Simulation summary

PBEsol run on ordered Mg0.5Zn0.5O [I-42d], -0.75% equibiaxial strain in (001) finished: minimum optical phonon frequency ω_min at the Γ point (imaginary modes negative) = 146.9 cm-1, orientationally averaged electronic relative permittivity ε_r,∞ = 3.761, isotropically averaged refractive index n(λ → ∞) = 1.939
PBEsol run on CdHgZnS3 [P3m1] finished: minimum optical phonon frequency ω_min at the Γ point (imaginary modes negative) = 25.81 cm-1